the gas-phase ligand exchange Ta(C2H5)(CH3)3Cl + Zn(C2H5)2 → Ta(C2H5)2(CH3)3 + Zn(C2H5)Cl by PBE0-D3(BJ)//ωB97X-D3(BJ) (remark: not checked against measurements; the saddle lies below the separated products) => enthalpy of the singlet transition state relative to the separated reactants at 298 K 22.5 kJ/mol
nitrided SiO₂ on (001) silicon, Si atom (bonded to 3 O at 1.61 to 1.62 Å and 1 Cl at 2.00 Å; bonded to the added Cl; 5.6 Å into the amorphous SiO2 from the other interface) at a Si dangling bond (backed by three O) with added Cl (charge 0; 5.7 Å into the amorphous SiO2 from the interface) in a stack by r²SCAN ΔSCF on HSE06 geometries (remark: atoms' shifts narrowly missed their lab check; one small model of the interface; the frozen core made Si's shifts 12% too large in test molecules) => Si 2p chemical shift relative to the same atom in the absence of the defect 0.75 eV
distorted cubic TaN(100) without adsorbates, surface Ta atom (bonded to 5 N, and to Br of the adsorbate; 0.5 Å below the adsorbate-free surface's top heavy atom; one of 2 alike) beside reacted Br2 (split into 2 × Br (on Ta)), coverage 0.65 per nm² by PBEsol ΔSCF on r²SCAN+rVV10 geometries (remark: its lab check passed, but had no case like this; the thin slab distorts; the surface is metastable, as it has a lower form; the slab is probably too thin, so it may be 0.4 eV off; its calibration, in a metal, may not carry over; other products may be lower) => binding energy of the Ta 4f7/2 photoemission line (zero at the Fermi level, calibrated using one measured line) 23.80 eV
the reaction Rh(C2H4)2(Cp)* → Rh(C2H4)(Cp)* + C2H4* on Rh(111) precovered with 7.6 CO per nm², 1.57 nm² cell by r²SCAN+rVV10//rev-vdW-DF2 (remark: the same calculation in rev-vdW-DF2 missed its lab check on clean surfaces' barriers; any barrier to entering the layer is left out; the slab's lower magnetic state isn't used) => Ea,app (from the gas-phase reactant) -0.35 eV
the reaction O2* → 2 O* on Ir(211) precovered with 1.6 (MeCp) per nm², 1.82 nm² cell by harmonic transition-state theory on r²SCAN+rVV10//rev-vdW-DF2 (remark: the same calculation in rev-vdW-DF2 missed its lab check on clean surfaces' barriers; an adsorbed state may be short-lived; no saddle was found on the path) => log10 of the forward rate constant in s⁻¹ at 200 °C 12.9, log10 of the forward rate constant in s⁻¹ at 300 °C 13.0, log10 of the forward rate constant in s⁻¹ at 400 °C 13.1
the fourth transition state in the aqueous cleavage of the Si-O bond of Si(OH)3-OSi(OH)3 (a cluster model of SiO2) by water, 6 further explicit waters, in pure water, associative path; at this point: Si-O breaks by ωB97M-V/SMD//B3LYP-D4 => Si(central)–O(leaving) Wiberg index 0.19, charge of the central Si in Knizia's intrinsic atomic orbital scheme 1.92 e, q_IAO(leaving O) -0.88 e
neodymium-doped HfO₂ in the polar Pca2_1 phase, Nd on 6.25% of cation sites with compensating V_O on 1.56% of O sites, (001) film at 0% biaxial strain, one quasi-random Hf30Nd2O63 cell, single domain, axis 1 the long one and 3 along the polarization as counted from fluorite by r²SCAN+rVV10 (remark: not checked against measurements) => stiffness matrix element C44 92 GPa, stiffness matrix element C55 85 GPa, stiffness matrix element C66 122 GPa
the reaction SiH2F2* → SiHF2* + H* on Si/Ti-terminated Ti5Si3(0001) by harmonic transition-state theory on r²SCAN+rVV10//rev-vdW-DF2 (remark: the same calculation in rev-vdW-DF2 missed its lab check on barriers; run without spin, with rev-vdW-DF2's change with spin added; the program warned about an electronic state) => log10 of the forward rate constant in s⁻¹ at 200 °C 4.8, log10 of the forward rate constant in s⁻¹ at 300 °C 6.3, log10 of the forward rate constant in s⁻¹ at 400 °C 7.4, log10 of the site-normalized backward rate constant in s⁻¹ at unit coverages, 300 °C -1.9, log10 of the reactive uptake coefficient per gas-surface collision at T = 300 °C 0.0
normal Si-O bond in the near-interface region of SiO₂ on Si-strained Si₀.₅Ge₀.₅(001), 0.6 Å into the Si0.5Ge0.5 from interface 1, total charge 0, reaction: Si-O + H2O → Si-OH + H-O by RPBE (remark: one path at one site in one model; not checked against measurements) => IS energy referenced to the separated reactants, neutral site and gas-phase H₂O 0.73 eV, TS energy referenced to the separated reactants, neutral site and gas-phase H₂O 2.24 eV, energy of the final state with respect to the neutral site plus free H₂O 1.75 eV
4H-SiC, Al_C, 4H polytype, charge -1, on the C site with 4 Si at 1.89 Å, atom: Al with 4 Si at 2.17 to 2.18 Å, part of the defect by r²SCAN ΔSCF (remark: such values missed their lab check, which had only other elements; metastable, as the same atoms form a lower defect) => Al 2p core-level binding energy shift relative to substitutional Al on the Si site in charge state -1 -3.19 eV, Al 2p initial-state CLS vs. Al_Si (q = -1) -2.54 eV, final-state relaxation contribution to the Al 2p BE shift (reference: Al on the Si sublattice at charge -1) -0.65 eV
a-InGaO (In:Ga = 1:2), O atom (bonded to 1 In and 2 Ga at 1.88 to 2.11 Å), defect-free, quenched sample 7 by r²SCAN with semicore states (remark: such values missed their lab check; a learned potential made the glass) => ¹⁷O quadrupole coupling constant (C_Q) 5.08 MHz
reaction Ru(acac)2(CO)2* → Ru(acac)(CO)2* + acac* on Al-terminated RuAl(100) precovered with 4.3 C2H5 per nm², 1.61 nm² cell, acac: acetylacetonate by harmonic transition-state theory on r²SCAN+rVV10//rev-vdW-DF2 (remark: the same calculation in rev-vdW-DF2 missed its lab check on clean surfaces' barriers; only an estimate, as no saddle converged; may be too fast, as any rise to the separated fragments isn't counted) => log10 of the forward rate constant in s⁻¹ at 200 °C 7.6, log10 of the forward rate constant in s⁻¹ at 300 °C 9.0, log10 of the forward rate constant in s⁻¹ at 400 °C 10.0
decomposition of NH₃* to NH₂* + H* over Al/Ni-terminated NiAl(110) in the presence of coadsorbed NH (6.4 nm⁻²), 0.94 nm² cell by rev-vdW-DF2 (remark: this method missed its lab check on clean surfaces' barriers) => ETS − E(separately adsorbed products) 1.18 eV, Ea,app (from the gas-phase reactant) 0.36 eV, transition-state destabilisation relative to the clean surface, both energies referenced to the gas (positive = less stable) 0.10 eV
lanthanum-doped ZrO₂ in the polar Pca2_1 phase, La on 6.25% of cation sites with compensating V_O on 1.56% of O sites, (111) film at -2% biaxial strain, one quasi-random Zr30La2O63 cell, uniform polarization reversal with the polar and spacer layers swapping roles by HSE06 on r²SCAN+rVV10 geometries => calculated energy gap (at the transition state) 4.99 eV
aqueous Ge-Si scission with HF₂⁻ as the etching species (Ge(SiH₃)(OH)₂-SiH₃ cluster for SiGe), 6 further explicit waters, etchant at 1 mol/L, associative path by r²SCAN-D4/SMD//B3LYP-D4 (remark: this method missed its lab check) => Gibbs energy change ΔG for forming the prereaction complex from the separated reactants at 25 °C 13.2 kJ/mol, relative Gibbs energy of intermediate 1 (adduct, 25 °C, separated reactants = 0) 35.6 kJ/mol, Gibbs free energy change ΔG on going from the separated reactants to the second TS (Ge–Si scission) at 25 °C 133.6 kJ/mol, G(INT2) − G(separated reactants) at 25 °C (bond broken, new group on the center) 122.7 kJ/mol, G_rel of the 3rd TS (2 H transfers, T = 25 °C, separated reactants as reference) 124.0 kJ/mol, Gibbs free energy of the product complex relative to the separated reactants at 25 °C -4.7 kJ/mol
*Ti(CH₃)Cl₃ + *H → *Ti(CH₃)Cl₂ + *HCl on the mixed N/Ti-terminated TiN(100) surface by harmonic transition-state theory on optB88-vdW//rev-vdW-DF2 (remark: the same calculation in rev-vdW-DF2 missed its lab check on barriers; freeing the products takes more than this barrier; the path's real top is probably higher; only an estimate, as no saddle converged; a reactant or product has no intact minimum) => log10(kf/s⁻¹) at 200 °C, per site at unit coverages -8.3, log10(kf/s⁻¹) at 300 °C, per site at unit coverages -4.1, log10(kf/s⁻¹) at 400 °C, per site at unit coverages -1.2